DFT results

We ran r2SCAN meta-GGA on Y2CoGa4Ge2 in I4/mmm and found that its ⟨ε_2^inter⟩ (800–2500 nm) is 22.
When Y2IrSn2 in C2/m is calculated with r2SCAN meta-GGA, the ⟨ε_2^inter⟩ (800–2500 nm) is 23.
When YV2Ge2 in I4/mmm is calculated with r2SCAN meta-GGA, the ⟨ε_2^inter⟩ (800–2500 nm) is 25.
We ran r2SCAN meta-GGA on YbTaRu2 in P4/mmm and found that its ⟨ε_2^inter⟩ (800–2500 nm) is 30.